Simulation summary

[harmonic transition-state theory on RPBE//rev-vdW-DF2] surface dissociation step Hf(NH3)Br* + * → Hf(NH3)* + Br* on Hf/N-terminated HfN(100): log10(k_f/s⁻¹) at 200 °C = 6.7, log10(k_f/s⁻¹) at 300 °C = 7.6, log10(k_f/s⁻¹) at 400 °C = 8.3
[harmonic transition-state theory on r2SCAN+rVV10//rev-vdW-DF2] reaction Al(N(CH3)2)2(Me-amd)* → Al(N(CH3)2)(Me-amd)* + N(CH3)2* on Al-terminated NiAl(100), Me-amd: N,N'-dimethylacetamidinate (remark: the same calculation in rev-vdW-DF2 missed its lab check on barriers; the barrier may be far too high, as the path may not begin at the reactant's lowest pose; no saddle, as the path falls straight to the products): log10(k_f/s⁻¹) at 200 °C = 3.3, log10(k_f/s⁻¹) at 300 °C = 5.0, log10(k_f/s⁻¹) at 400 °C = 6.2, log10 k_b (s⁻¹ per site, unit coverages) at 300 °C = 3.7, log10 of the reactive sticking probability at 300 °C = 0.0
[harmonic transition-state theory on RPBE//rev-vdW-DF2] the reaction Si3H8* → SiH3SiHSiH3* + H* on Si-terminated tetragonal WSi2(112) precovered with 8.0 Cl per nm², 1.24 nm² cell (remark: the surface itself rearranges; the layer rearranges into a lower form than its reference; the layer has a lower arrangement that the search missed; counts from the reactant's rearranged layer; the top may be too high, as its layer is in a higher form than the reactant's; may include a further rebuilding of the surface; the reactant is unbound in this method, so this means little): log10(k_f/s⁻¹) at 200 °C = -13.0, log10(k_f/s⁻¹) at 300 °C = -8.8, log10(k_f/s⁻¹) at 400 °C = -5.8
[harmonic transition-state theory on r2SCAN+rVV10//rev-vdW-DF2] dissociation of Nb(CH3)3Cl2* into Nb(CH3)2Cl2* and CH3* on the Si-terminated NbSi2(10-12) slab precovered by CH3 at 6.5 per nm², surface cell area 1.53 nm² (remark: the same calculation in rev-vdW-DF2 missed its lab check on clean surfaces' barriers; the surface itself rearranges; the barrier may be far too high, as the path may not begin at the reactant's lowest pose; the saddle has no imaginary mode on a rigid slab; the layer rearranges into a higher form than its reference, and a lower one may exist; may include a further rebuilding of the surface; may be too fast, as any rise to the separated fragments isn't counted): log10(k_f/s⁻¹) at 200 °C = -10.0, log10(k_f/s⁻¹) at 300 °C = -6.9, log10(k_f/s⁻¹) at 400 °C = -4.8
[harmonic transition-state theory on r2SCAN+rVV10//rev-vdW-DF2] fragmentation of adsorbed CHCHC into CHC and CH adspecies on Si-terminated Mo5Si3(110) (remark: the same calculation in rev-vdW-DF2 missed its lab check on barriers): log10(k_f/s⁻¹) at 200 °C = 4.8, log10(k_f/s⁻¹) at 300 °C = 6.3, log10(k_f/s⁻¹) at 400 °C = 7.3, log10 k_b (s⁻¹ per site, unit coverages) at 300 °C = 5.4
[harmonic transition-state theory on RPBE//rev-vdW-DF2] fragmentation of the Si(CH3)3(OC(CF3)(CHC(CF3)(O))) adsorbate into surface-bound Si(CH3)2(OC(CF3)(CHC(CF3)(O))) and CH3 species on the copper (111) surface (remark: the reactant is unbound in this method, so this means little): log10(k_f/s⁻¹) at 200 °C = -9.0, log10(k_f/s⁻¹) at 300 °C = -5.1, log10(k_f/s⁻¹) at 400 °C = -2.5
[harmonic transition-state theory on r2SCAN+rVV10//rev-vdW-DF2] reaction Ir(EtCp)(CO)2* → Ir(EtCp)(CO)* + CO* on Ir(111) precovered with 5.6 CO per nm², surface cell area 1.61 nm² (remark: the same calculation in rev-vdW-DF2 missed its lab check on clean surfaces' barriers; may be too fast, as any rise to the separated fragments isn't counted): log10(k_f/s⁻¹) at 200 °C = 13.0, log10(k_f/s⁻¹) at 300 °C = 12.9, log10(k_f/s⁻¹) at 400 °C = 12.9
[harmonic transition-state theory on rev-vdW-DF2] reaction AlH(N(CH3)2)2* → Al(N(CH3)2)2* + H* on Al/Cu-terminated θ-CuAl2(101) (remark: this method missed its lab check on barriers): log10(k_f/s⁻¹) at 200 °C = 8.5, log10(k_f/s⁻¹) at 300 °C = 9.6, log10(k_f/s⁻¹) at 400 °C = 10.4, log10 k_b (s⁻¹ per site, unit coverages) at 300 °C = 10.7, log10 of the reactive sticking probability at 300 °C = 0.0
[harmonic transition-state theory on rev-vdW-DF2] surface dissociation step AlClF* + * → AlF* + Cl* on Al/Ru-terminated RuAl(110) (remark: this method missed its lab check on barriers): log10(k_f/s⁻¹) at 200 °C = 10.9, log10(k_f/s⁻¹) at 300 °C = 11.2, log10(k_f/s⁻¹) at 400 °C = 11.3, log10 k_b (s⁻¹ per site, unit coverages) at 300 °C = 10.2
[harmonic transition-state theory on r2SCAN+rVV10//rev-vdW-DF2] Ni(CH3)Cl* + H* → NiCl* + CH4* step on the (111) surface of Ni (remark: the same calculation in rev-vdW-DF2 missed its lab check on barriers; the saddle is only one stage's, and another may be higher; DFT didn't follow the whole path): log10 of the forward reaction rate per site in s⁻¹ at unit coverages and 200 °C = 7.0, log10 of the forward reaction rate per site in s⁻¹ at unit coverages and 300 °C = 8.2, log10 of the forward reaction rate per site in s⁻¹ at unit coverages and 400 °C = 9.0, log10 k_b (s⁻¹ per site, unit coverages) at 300 °C = 8.9
[harmonic transition-state theory on RPBE//rev-vdW-DF2] reaction Co(Me-amd)2* → Co(CH3NC(CH3)NCH2)(Me-amd)* + H* on Co/Si-terminated CoSi(100) precovered with 2.6 Me-amd per nm², 1.56 nm² cell, Me-amd: N,N'-dimethylacetamidinate (remark: the surface itself rearranges; the layer rearranges into a higher form than its reference, and a lower one may exist; may be too fast, as any rise to the separated fragments isn't counted; the reactant is unbound in this method, so this means little): log10(k_f/s⁻¹) at 200 °C = 13.0, log10(k_f/s⁻¹) at 300 °C = 13.1, log10(k_f/s⁻¹) at 400 °C = 13.1
[harmonic transition-state theory on RPBE//rev-vdW-DF2] reaction Rh(EtCp)(cod)* → Rh(cod)* + (EtCp)* on Rh(211) precovered with 7.9 O per nm², 1.78 nm² cell, cod: 1,5-cyclooctadiene (remark: may be too fast, as any rise to the separated fragments isn't counted; the reactant is unbound in this method, so this means little): log10(k_f/s⁻¹) at 200 °C = -2.6, log10(k_f/s⁻¹) at 300 °C = 0.1, log10(k_f/s⁻¹) at 400 °C = 2.0
[harmonic transition-state theory on RPBE//rev-vdW-DF2] surface reaction Zn(C2H5)2_ads → Zn(C2H5)_ads + C2H5_ads on Mo(110) with a Cl precoverage of 8.0 × 10¹⁴ atoms/cm², surface cell area 1.12 nm² (remark: the layer rearranges into a higher form than its reference, and a lower one may exist; the saddle has no imaginary mode on a rigid slab; may be too fast, as any rise to the separated fragments isn't counted; the reactant is unbound in this method, so this means little): log10(k_f/s⁻¹) at 200 °C = 9.6, log10(k_f/s⁻¹) at 300 °C = 10.2, log10(k_f/s⁻¹) at 400 °C = 10.7
[harmonic transition-state theory on r2SCAN+rVV10//rev-vdW-DF2] reaction Ni(tmeda)Cl2* → NiCl2* + tmeda* on Ni/Si-terminated NiSi(111) precovered with 7.8 Ni per nm², 1.54 nm² cell, tmeda: tetramethylethylenediamine (remark: the same calculation in rev-vdW-DF2 missed its lab check on clean surfaces' barriers; an adsorbed state may be short-lived; it may split as it lands; the path may rise further; only an estimate, as no saddle converged; may be too fast, as any rise to the separated fragments isn't counted; may be bound too weakly, as this method favours another spin): log10(k_f/s⁻¹) at 200 °C = 8.1, log10(k_f/s⁻¹) at 300 °C = 8.8, log10(k_f/s⁻¹) at 400 °C = 9.2
[harmonic transition-state theory on r2SCAN+rVV10//rev-vdW-DF2] surface step SiF2N(CH3)2* → N(CH3)2* + SiF2* on silicon/titanium-terminated C54-TiSi2(131), cell axes a < b < c (remark: the same calculation in rev-vdW-DF2 missed its lab check on barriers): log10(k_f/s⁻¹) at 200 °C = 7.3, log10(k_f/s⁻¹) at 300 °C = 8.4, log10(k_f/s⁻¹) at 400 °C = 9.1, log10 k_b (s⁻¹ per site, unit coverages) at 300 °C = 9.5
[harmonic transition-state theory on RPBE//rev-vdW-DF2] the reaction Al(C2H5)Cl* → Al(C2H5)* + Cl* on Al-terminated Ni2Al3(10-11): log10(k_f/s⁻¹) at 200 °C = 12.2, log10(k_f/s⁻¹) at 300 °C = 12.2, log10(k_f/s⁻¹) at 400 °C = 12.2, log10 k_b (s⁻¹ per site, unit coverages) at 300 °C = 7.4
[harmonic transition-state theory on r2SCAN+rVV10//rev-vdW-DF2] reaction AlF* → Al* + F* on Al-terminated D023-ZrAl3(110) (remark: the same calculation in rev-vdW-DF2 missed its lab check on barriers): log10(k_f/s⁻¹) at 200 °C = 7.8, log10(k_f/s⁻¹) at 300 °C = 8.6, log10(k_f/s⁻¹) at 400 °C = 9.2, log10 k_b (s⁻¹ per site, unit coverages) at 300 °C = 6.9, log10 of the reactive sticking probability at 300 °C = 0.0
[harmonic transition-state theory on rev-vdW-DF2] the reaction HI* → H* + I* on Al/Rh-terminated RhAl(110) precovered with 4.9 I per nm², 1.01 nm² cell (remark: this method missed its lab check on clean surfaces' barriers; an adsorbed state may be short-lived; a lower path, on which other bonds change too, may exist): log10(k_f/s⁻¹) at 200 °C = 9.2, log10(k_f/s⁻¹) at 300 °C = 9.8, log10(k_f/s⁻¹) at 400 °C = 10.1
[harmonic transition-state theory on RPBE//rev-vdW-DF2] reaction Al(C2H5)3* → Al(C2H5)2* + C2H5* on Al/Sc-terminated Al3Sc(111) precovered with 2.5 (Cp) per nm², surface cell area 2.03 nm² (remark: the surface itself rearranges; may be too fast, as any rise to the separated fragments isn't counted; the reactant is unbound in this method, so this means little): log10(k_f/s⁻¹) at 200 °C = 6.1, log10(k_f/s⁻¹) at 300 °C = 7.2, log10(k_f/s⁻¹) at 400 °C = 7.9
[harmonic transition-state theory on optB88-vdW//rev-vdW-DF2] reaction Ti(CH3)Cl3* → TiCl3* + CH3* on Al-terminated γ-TiAl(110) precovered with 8.8 Cl per nm², surface cell area 1.37 nm² (remark: the same calculation in rev-vdW-DF2 missed its lab check on clean surfaces' barriers; the surface itself rearranges; the layer rearranges into a lower form than its reference; an adsorbed state may be short-lived; the layer has a lower arrangement that the search missed; counts from the reactant's rearranged layer; the top may be too high, as its layer is in a higher form than the reactant's; the search may have missed a lower arrangement of the layer; may include a further rebuilding of the surface; the layer is metastable; no saddle, and the path may rise further; may be too fast, as any rise to the separated fragments isn't counted): log10(k_f/s⁻¹) at 200 °C = -11.1, log10(k_f/s⁻¹) at 300 °C = -7.5, log10(k_f/s⁻¹) at 400 °C = -5.0
[harmonic transition-state theory on RPBE//rev-vdW-DF2] SiBr2CH3(ads) → SiBrCH3(ads) + Br(ads) on hexagonal MoSi2(10-11) (Si termination) (remark: no saddle, as the path falls straight to the products): log10(k_f/s⁻¹) at 200 °C = 8.7, log10(k_f/s⁻¹) at 300 °C = 9.3, log10(k_f/s⁻¹) at 400 °C = 9.7
[harmonic transition-state theory on RPBE//rev-vdW-DF2] surface reaction CH3O* → HCHO* + H* over η2-CuAl(001) (Al/Cu termination, b < c < a setting): log10(k_f/s⁻¹) at 200 °C = -1.5, log10(k_f/s⁻¹) at 300 °C = 0.9, log10(k_f/s⁻¹) at 400 °C = 2.6, log10 k_b (s⁻¹ per site, unit coverages) at 300 °C = 3.7
[harmonic transition-state theory on optB88-vdW//rev-vdW-DF2] fragmentation SiI3CH3(a) → CH3(a) + SiI3(a) on (210)-oriented HfSi with silicon termination (axis convention b < c < a) (remark: the same calculation in rev-vdW-DF2 missed its lab check on barriers; an adsorbate has partly split; it probably has a faster way to split; only an estimate, as no saddle converged): log10(k_f/s⁻¹) at 200 °C = 6.6, log10(k_f/s⁻¹) at 300 °C = 7.9, log10(k_f/s⁻¹) at 400 °C = 8.7, log10 k_b (s⁻¹ per site, unit coverages) at 300 °C = 8.7
[harmonic transition-state theory on rev-vdW-DF2] decomposition of adsorbed CH3OH to adsorbed CH3 and adsorbed OH on Si/Ti-terminated Ti5Si3(0001) (remark: this method missed its lab check on barriers; the program warned about an electronic state): log10(k_f/s⁻¹) at 200 °C = 6.8, log10(k_f/s⁻¹) at 300 °C = 7.9, log10(k_f/s⁻¹) at 400 °C = 8.7, log10 k_b (s⁻¹ per site, unit coverages) at 300 °C = -20.0, log10 of the reactive sticking probability at 300 °C = -0.1
[harmonic transition-state theory on r2SCAN+rVV10//rev-vdW-DF2] reaction Ru(C2H5)Cp(CO)2* → RuCp(CO)2* + C2H5* on Ru(0001) precovered with 5.0 C2H5 per nm², surface cell area 1.59 nm² (remark: the same calculation in rev-vdW-DF2 missed its lab check on clean surfaces' barriers; the layer rearranges into a higher form than its reference, and a lower one may exist; the search may have missed a lower arrangement of the layer; may be too fast, as any rise to the separated fragments isn't counted): log10(k_f/s⁻¹) at 200 °C = 6.9, log10(k_f/s⁻¹) at 300 °C = 8.2, log10(k_f/s⁻¹) at 400 °C = 9.1
[harmonic transition-state theory on RPBE//rev-vdW-DF2] the reaction cyclo[CH2CH2CH2CH2CH2CH2CHCH]* → cyclo[CH2CH2CH2CHCH2CH2CHCH]* + H* on Pt(111): log10(k_f/s⁻¹) at 200 °C = -3.0, log10(k_f/s⁻¹) at 300 °C = -0.3, log10(k_f/s⁻¹) at 400 °C = 1.5, log10 k_b (s⁻¹ per site, unit coverages) at 300 °C = 5.3, log10 of the reactive sticking probability at 300 °C = -15.5
[harmonic transition-state theory on optB88-vdW//rev-vdW-DF2] Al(CH3)Cl(ads) → AlCl(ads) + CH3(ads) on Al3Ta(110) (Al termination, C precoverage 9.3 nm⁻²), surface cell area 1.4 nm² (remark: the same calculation in rev-vdW-DF2 missed its lab check on clean surfaces' barriers; the surface itself rearranges; the layer rearranges into a higher form than its reference, and a lower one may exist; an adsorbed state may be short-lived; the layer has a lower arrangement that the search missed; the search may have missed a lower arrangement of the layer; may include a further rebuilding of the surface; only an estimate, as no saddle converged; may be too fast, as any rise to the separated fragments isn't counted): log10(k_f/s⁻¹) at 200 °C = 8.7, log10(k_f/s⁻¹) at 300 °C = 9.4, log10(k_f/s⁻¹) at 400 °C = 9.8